Computed values

According to r2SCAN+rVV10, AgLa₅ [No. 123] has a calculated band gap E_g of 0.0 eV.

According to B3LYP, CdHg2S3 [P3m1] has a calculated band gap E_g of 1.0 eV.

According to GGA-PBEsol, Ga₅Sb₃Se₃ [No. 25] (remark: doubtful: the gap is so narrow that the bands may be crossed or inverted) has a calculated band gap E_g of 0.0 eV.

At the r2SCAN0+SOC level, AuIn₂LaO₆ [No. 2] shows a calculated band gap E_g of 4.7 eV.

At the HISS level, GaScInN3 [P2/m] shows a calculated band gap E_g of 1.7 eV.

According to MS-B86bl, Ga3P2As [Pmn21] has a calculated band gap E_g of 1.5 eV.

According to LDA, ZnAg₂Pt₂ [No. 139] has a calculated band gap E_g of 0.0 eV.

At the GGA-PBEsol level, Lu2TiNbGe2 [P-4m2] shows a calculated band gap E_g of 0.0 eV.

According to LDA, Ag₄MgCaSe₈ [No. 82] has a calculated band gap E_g of 0.0 eV.

According to LDA, MgZn5SSe5 [Cm] has a calculated band gap E_g of 0.9 eV.

At the evGW0@r2SCAN level, Ag₂CaGeS₄ [No. 23] shows a calculated band gap E_g of 1.5 eV.

At the rVV10 level, Sc2SeTe2 [R-3m] (+1.5% shear strain between [1-100] and [11-20]) shows a calculated band gap E_g of 0.2 eV.